Cd_Sc in zincblende ScN (1 in 16) was studied in DFT (PBE), where its cell spin magnetic moment equals 0.999 μ_B and its maximum site-projected spin moment equals 0.095 μ_B.
Within DFT (PBE), neutral V_La in CsLaS₂ (space group R3̄m, no. 166) (under +2% of biaxial strain in the (0001) plane (on the ordered crystal's own axes), 28-atom cell) is found to have a cell spin magnetic moment of 2.992 μ_B and a maximum site-projected spin moment of 0.188 μ_B.
As_S (site 2 of 4) in HfSn₃S₈ (space group P2/m, no. 10) (6.25% As) was studied in vdW-DF2 (remark: doubtful), where its cell spin magnetic moment equals 0.226 μ_B and its maximum site-projected spin moment equals 0.090 μ_B.
A neutral Mg vacancy in MgCd2ZnS4 (space group Pm) (under -1.2% of biaxial strain in the (001) plane ({10-10} on the underlying hexagonal axes), 32-atom cell) was studied in DFT (PBEsol) (remark: doubtful: the moment doesn't fit the electron count, so bands are partly filled on this k-mesh), where its cell spin magnetic moment equals 0.656 μ_B and its maximum site-projected spin moment equals 0.079 μ_B.
Nb_Zr (site 2 of 2) in HfZr₃O₈ (space group Amm2, no. 38) (1 in 6) was studied in DFT (PBE), where its cell spin magnetic moment equals 0.999 μ_B and its maximum site-projected spin moment equals 0.734 μ_B.
Fe_Zn (site 7 of 7) in MgZn₇O₈ (space group P3m1, no. 156) (1 in 21) was studied in DFT (PBEsol) (remark: doubtful: the moment doesn't fit the electron count, so bands are partly filled on this k-mesh), where its cell spin magnetic moment equals 4.25 μ_B and its maximum site-projected spin moment equals 3.314 μ_B.
Within DFT (PBE), neutral Fᵢ in Ga₂AlP₃ (space group P3m1, no. 156) (24-atom cell) (remark: doubtful) is found to have a cell spin magnetic moment of 0.184 μ_B and a maximum site-projected spin moment of 0.023 μ_B.
Within DFT (PBEsol), a neutral V-on-Zn antisite in ZnV2O6 (space group C2) (36-atom cell) is found to have a cell spin magnetic moment of 3.003 μ_B.
A neutral As vacancy (next to 2 B and 2 Ga) in Ga2BAs3 (space group Cm) (30-atom cell) was studied in DFT (PBE) (remark: doubtful), where its cell spin magnetic moment equals 0.493 μ_B and its maximum site-projected spin moment equals 0.048 μ_B.
Within DFT (PBE), neutral Hᵢ in Mg₅Zn₂O₇ (space group C2/m, no. 12) (42-atom cell) (remark: doubtful) is found to have a cell spin magnetic moment of 0.330 μ_B and a maximum site-projected spin moment of 0.035 μ_B.
Within PBEsol+U, In_Ti (site 1 of 2) in HfTi₃O₈ (space group C222, no. 21) (1 in 9) is found to have a cell spin magnetic moment of 1 μ_B and a maximum site-projected spin moment of 0.387 μ_B.
Within DFT (PBE), Si_N in AlN (1 in 18) is found to have a cell spin magnetic moment of 0.999 μ_B and a maximum site-projected spin moment of 0.208 μ_B.
Neutral V_Sn (next to 3 Ge and 1 Si) in Sn₃Ge₃Si₄ (space group Cm, no. 8) (30-atom cell) was studied in DFT (PBE), where its cell spin magnetic moment equals 0.001 μ_B and its maximum site-projected spin moment equals 0.000 μ_B.
Within AM05, neutral Hᵢ in MgO (32-atom cell) is found to have a cell spin magnetic moment of 1 μ_B and a maximum site-projected spin moment of 0.455 μ_B.
Within PBE+D3(BJ), Si substituting for B in GaAl2BAs4 (space group Pm) (1 in 4) (remark: doubtful) is found to have a cell spin magnetic moment of 0.480 μ_B and a maximum site-projected spin moment of 0.128 μ_B.
Neutral V_F in perovskite KMgF₃ (40-atom cell) was studied in r²SCAN+rVV10, where its cell spin magnetic moment equals 1 μ_B and its maximum site-projected spin moment equals 0.020 μ_B.
Neutral V_Si (site 4 of 5) in GeSi₅N₈ (space group Pm, no. 6) (28-atom cell) was studied in DFT-LDA (remark: doubtful: the moment doesn't fit the electron count, so bands are partly filled on this k-mesh), where its cell spin magnetic moment equals 3.365 μ_B and its maximum site-projected spin moment equals 0.628 μ_B.
Within r2SCAN meta-GGA, neutral V_Ti in rutile (TiO₂) (under -1% of biaxial strain in the (001) plane, 48-atom cell) (remark: doubtful: the moment doesn't fit the electron count, so bands are partly filled on this k-mesh) is found to have a cell spin magnetic moment of 2.886 μ_B and a maximum site-projected spin moment of 0.845 μ_B.
P substituting for Te in a sheet of PtTe2 (4.17% P) was studied in DFT-LDA (remark: doubtful), where its cell spin magnetic moment equals 0.500 μ_B and its maximum site-projected spin moment equals 0.158 μ_B.
Within DFT (PBEsol), neutral V_N (next to 1 Al and 3 In) in InAlN₂ (space group P3m1, no. 156) (under +1.6% of biaxial strain in the (0001) plane (on the ordered crystal's own axes), 36-atom cell) (remark: doubtful) is found to have a cell spin magnetic moment of 0.368 μ_B and a maximum site-projected spin moment of 0.021 μ_B.
A neutral K vacancy in KInS2 (space group R-3m) (28-atom cell) was studied in DFT (PBE), where its cell spin magnetic moment equals 1 μ_B and its maximum site-projected spin moment equals 0.048 μ_B.
Within DFT (PBE), neutral V_Sc (site 1 of 3) in YSc₂N₃ (space group C2/m, no. 12) (24-atom cell) (remark: doubtful: the moment doesn't fit the electron count, so bands are partly filled on this k-mesh) is found to have a cell spin magnetic moment of 2.106 μ_B and a maximum site-projected spin moment of 0.265 μ_B.
Se_Cl (next to 3 Ca and 3 Sr) in BaSrCa₂N₂Cl₂ (space group R3m, no. 160) (1 in 8) was studied in DFT (PBE), where its cell spin magnetic moment equals 1 μ_B and its maximum site-projected spin moment equals 0.267 μ_B.
Within DFT (PBE), Mn_Co in cubic Laves phase TaCo₂ (1 in 16) (remark: doubtful) is found to have a cell spin magnetic moment of 6.835 μ_B.
Within r2SCAN meta-GGA, Ti_Y in thortveitite-type Y₂Si₂O₇ (1 in 8) is found to have a cell spin magnetic moment of 1 μ_B and a maximum site-projected spin moment of 0.734 μ_B.
Within DFT (PBEsol), neutral V_O in FeOF (space group Pmn2₁, no. 31) (24-atom cell) is found to have a cell spin magnetic moment of 0.084 μ_B and a maximum site-projected spin moment of 3.249 μ_B.
Within SCAN, neutral Ga_P in GaP (32-atom cell) (remark: doubtful: the moment doesn't fit the electron count, so bands are partly filled on this k-mesh) is found to have a cell spin magnetic moment of 0.889 μ_B and a maximum site-projected spin moment of 0.113 μ_B.
N substituting for O (4-fold site) in SnSiO4 (space group Cmmm) (under +3% of biaxial strain in the (010) plane ({110} on the underlying tetragonal axes), 6.25% N) was studied in DFT-LDA, where its cell spin magnetic moment equals 1 μ_B and its maximum site-projected spin moment equals 0.719 μ_B.
Neutral V_Si in HfSiC₂ (space group R3m, no. 160) (28-atom cell) was studied in DFT (PBE) (remark: doubtful), where its cell spin magnetic moment equals 0.435 μ_B and its maximum site-projected spin moment equals 0.071 μ_B.
Within DFT (PBE), As_S (3-fold site) in a sheet of Bi₄S₃Te₃ (1 in 6) (remark: doubtful) is found to have a cell spin magnetic moment of 0.971 μ_B.
Al_C (next to 1 C) in Si₃C₅ (space group P4̄3m, no. 215) (1 in 40) was studied in DFT-LDA (remark: doubtful: the moment doesn't fit the electron count, so bands are partly filled on this k-mesh), where its cell spin magnetic moment equals 0.777 μ_B and its maximum site-projected spin moment equals 0.071 μ_B.
Neutral V_Na in NaFeO₂ (space group C2/m, no. 12) (32-atom cell) was studied in DFT (PBEsol), where its cell spin magnetic moment equals 3 μ_B and its maximum site-projected spin moment equals 3.510 μ_B.